DFT results

formula & system & theory & remark & result \\
\hline
parallel bilayer of WS2 with its upper layer shifted 1/6 of the cell's long diagonal from AbA AbA stacking & under a vertical pressure of 8 GPa, sites lettered from the bottom, anions in capitals, AbA BcB is at 1/3 & r²SCAN+rVV10 & not checked against measurements & energy (enthalpy) relative to AbA BcB stacking 177.12 meV per unit cell; interlayer spacing between the facing atomic planes 2.927 Å; electrostatic potential step (vacuum above minus below) -29.8 mV \\
stack of two identically oriented WSe2 monolayers with an interlayer registry halfway between AbA BcB and AbA CaC & layers pressed together at 1 GPa, registry given from bottom to top, anions as capital letters & optB86b-vdW & not checked against measurements; sensitive to the choice of valence shells & energy (enthalpy) relative to AbA BcB stacking 22.42 meV per unit cell; interlayer spacing between the facing atomic planes 3.185 Å \\
untwisted bilayer MoSe2 with stacking sequence AbA-AbA & layers pressed together at 4 GPa, registry given from bottom to top, anions as capital letters & r²SCAN+rVV10 & not checked against measurements & energy (enthalpy) relative to AbA BcB stacking 207.85 meV per unit cell; interlayer spacing between the facing atomic planes 3.462 Å \\
untwisted bilayer MoS2 with stacking sequence AbA-AbA & layers pressed together at 0.5 GPa, registry given from bottom to top, anions as capital letters & DFT-LDA & not checked against measurements & energy (enthalpy) relative to AbA BcB stacking 89.24 meV per unit cell; interlayer spacing between the facing atomic planes 3.559 Å \\
parallel bilayer of H-MoTe2 with its upper layer shifted 1/6 of the cell's long diagonal from AbA AbA stacking & under a vertical pressure of 2 GPa, sites lettered from the bottom, anions in capitals, AbA BcB is at 1/3 & r²SCAN+rVV10 & not checked against measurements & energy (enthalpy) relative to AbA BcB stacking 105.94 meV per unit cell; interlayer spacing between the facing atomic planes 3.681 Å; electrostatic potential step (vacuum above minus below) -15.8 mV \\